[HSE06] monoclinic zirconium dioxide, N–Ti defect pair (NO–TiZr), in its lowest form at each charge (remark: the supercell may bias an open shell's anisotropy; a charge isn't stable at this strain; not checked against measurements): ε(+3/+2) − E_VBM at ΔV/V = +1.5% (hydrostatic) = 2.042 eV, ε(+3/+2) − E_VBM at +2% biaxial (001) strain = 2.100 eV